Y-Ru-Zn compound Y4Ru3Zn [P4/mmm] | r2SCAN meta-GGA | reflectivity (450 nm) 42 % | reflectivity (550 nm) 52 % | reflectivity (633 nm) 54 % | reflectivity (650 nm) 54 %
Y-Ru-Pt-Ga compound Y2RuPt3Ga4 [P-4m2] | r2SCAN meta-GGA | reflectivity (450 nm) 54 % | reflectivity (550 nm) 55 % | reflectivity (633 nm) 54 % | reflectivity (650 nm) 54 %
Ba2Rh3AuSn4 [P-4m2] | r2SCAN meta-GGA | reflectivity (450 nm) 43 % | reflectivity (550 nm) 56 % | reflectivity (633 nm) 62 % | reflectivity (650 nm) 61 %
Sr-Ni-Al compound SrNiAl4 [Pmma] | r2SCAN meta-GGA | reflectivity (450 nm) 61 % | reflectivity (550 nm) 58 % | reflectivity (633 nm) 58 % | reflectivity (650 nm) 58 %
Zr-Fe-Ni compound Zr2Fe3Ni [P6_3/mmc] | r2SCAN meta-GGA | reflectivity (450 nm) 60 % | reflectivity (550 nm) 60 % | reflectivity (633 nm) 62 % | reflectivity (650 nm) 62 %
ordered Hf2In0.5Al0.5 [C2/m] | r2SCAN meta-GGA | reflectivity (450 nm) 48 % | reflectivity (550 nm) 51 % | reflectivity (633 nm) 54 % | reflectivity (650 nm) 55 %
Sr2Au4SnSi3 (strontium gold tin silicide) [P-4m2] | r2SCAN meta-GGA | reflectivity (450 nm) 46 % | reflectivity (550 nm) 44 % | reflectivity (633 nm) 52 % | reflectivity (650 nm) 53 %
La-Au compound La3Au2 [P4/mbm] | r2SCAN meta-GGA | reflectivity (450 nm) 61 % | reflectivity (550 nm) 66 % | reflectivity (633 nm) 68 % | reflectivity (650 nm) 68 %
Ca-Rh-Al compound Ca2RhAl3 [R-3m] | r2SCAN meta-GGA | reflectivity (450 nm) 49 % | reflectivity (550 nm) 57 % | reflectivity (633 nm) 59 % | reflectivity (650 nm) 59 %
Sr-In-Ga-Sn compound Sr3InGaSn2 [Imm2] | r2SCAN meta-GGA | reflectivity (450 nm) 50 % | reflectivity (550 nm) 47 % | reflectivity (633 nm) 43 % | reflectivity (650 nm) 43 %
AuGa2Te4 (gold gallium telluride) [P-42m] | r²SCAN+rVV10 | reflectivity (450 nm) 33 % | reflectivity (550 nm) 29 % | reflectivity (633 nm) 27 % | reflectivity (650 nm) 26 %
Mg3Pd7As4 [C2/m] | r2SCAN meta-GGA | reflectivity (450 nm) 47 % | reflectivity (550 nm) 49 % | reflectivity (633 nm) 57 % | reflectivity (650 nm) 57 %
Mg-Cu-Ag-In compound Mg3CuAg2In3 [P-62m] | r2SCAN meta-GGA | reflectivity (450 nm) 79 % | reflectivity (550 nm) 76 % | reflectivity (633 nm) 74 % | reflectivity (650 nm) 73 %
Ca-Pt-Cu compound Ca3Pt7Cu2 [R-3m] | r2SCAN meta-GGA | reflectivity (450 nm) 55 % | reflectivity (550 nm) 61 % | reflectivity (633 nm) 63 % | reflectivity (650 nm) 63 %
Sr3Pd4Ga2 [C2/m] | r2SCAN meta-GGA | reflectivity (450 nm) 45 % | reflectivity (550 nm) 54 % | reflectivity (633 nm) 62 % | reflectivity (650 nm) 64 %
Co-Pd-Cu compound CoPd2Cu [R-3m] | r2SCAN meta-GGA | reflectivity (450 nm) 63 % | reflectivity (550 nm) 66 % | reflectivity (633 nm) 66 % | reflectivity (650 nm) 66 %
Ca2AgAu6 [P-3m1] | r2SCAN meta-GGA | reflectivity (450 nm) 51 % | reflectivity (550 nm) 66 % | reflectivity (633 nm) 72 % | reflectivity (650 nm) 73 %
TaW8Mo3 [C2/m] | r2SCAN meta-GGA | reflectivity (450 nm) 54 % | reflectivity (550 nm) 56 % | reflectivity (633 nm) 59 % | reflectivity (650 nm) 59 %
CaNi2Al9 [P6/mmm] | r2SCAN meta-GGA | reflectivity (450 nm) 65 % | reflectivity (550 nm) 68 % | reflectivity (633 nm) 63 % | reflectivity (650 nm) 63 %
CaPd9Sb2 [P4/mmm] | r2SCAN meta-GGA | reflectivity (450 nm) 60 % | reflectivity (550 nm) 61 % | reflectivity (633 nm) 61 % | reflectivity (650 nm) 62 %
Y6CO5 [C2/m] | r2SCAN meta-GGA | reflectivity (450 nm) 27 % | reflectivity (550 nm) 80 % | reflectivity (633 nm) 88 % | reflectivity (650 nm) 89 %
Ti-Rh-Ga compound TiRhGa2 [Cmcm] | r2SCAN meta-GGA | reflectivity (450 nm) 49 % | reflectivity (550 nm) 49 % | reflectivity (633 nm) 54 % | reflectivity (650 nm) 54 %
Ag-Au-Ga compound Ag2Au3Ga2 [C2/m] | r2SCAN meta-GGA | reflectivity (450 nm) 69 % | reflectivity (550 nm) 73 % | reflectivity (633 nm) 76 % | reflectivity (650 nm) 76 %
Ta-Ir-Al compound TaIrAl2 [P4/mmm] | r2SCAN meta-GGA | reflectivity (450 nm) 54 % | reflectivity (550 nm) 54 % | reflectivity (633 nm) 56 % | reflectivity (650 nm) 55 %